DFT results

rhombohedral Mg2ScGa3O8 (R-3m); mBJ; electron band mass: 0.44 m₀
cubic Sr2PbZrO6 (Fm-3m); PBEsol; electron band mass: 0.38 m₀
ScInN2 (R-3m); r2SCAN; electron band mass: 0.72 m₀
tetragonal Li2InAlSe4 (I-4); PBE; electron band mass: 0.26 m₀
MgZn3O4 (P3m1); PBEsol (remark: doubtful: the differences between the cells may be largely numerical noise or rounding); electron band mass: 0.20 m₀
trigonal Sn2SSe3 (P3m1), -2.25% (0001) biaxial strain, out-of-plane dimension fixed; PBE+D3(BJ); electron band mass: 0.27 m₀
monoclinic Ge4S2SeTe (Pm), (001)-plane biaxial strain: +2%; LDA; electron band mass: 0.21 m₀
monoclinic Li2AsPS6 (Cm), (100)-plane biaxial strain: +2%; PBE; electron band mass: 2.17 m₀
rhombohedral Zn5S4Se (R3m), uniaxial strain ε = -0.75% along [11-20]; PBE; electron band mass: 0.15 m₀
monoclinic MgZn3Se4 (Pm); mBJ; electron band mass: 0.21 m₀
HfZrO4 (Pmmn); PBEsol; electron band mass: 0.89 m₀
orthorhombic ZrO2 (Pca2_1), (001)-plane biaxial strain: -1%; LDA (remark: doubtful); electron band mass: 1.19 m₀
Lu2YSc3O9 (P3m1), +3% biaxial strain in the (0001) plane, other dimensions held; PBEsol; electron band mass: 1.43 m₀
orthorhombic Mo2SeTe3 (Imm2); optB86b-vdW (remark: doubtful); electron band mass: 0.56 m₀
RbCaBr2I (Pmma), +2.4% uniaxial strain along [001], other dimensions held; PBE; electron band mass: 0.36 m₀
orthorhombic Pb4SSeTe2 (Pmm2); PBE (remark: doubtful: the result may have an error that comes from the set-up or the analysis); electron band mass: 0.15 m₀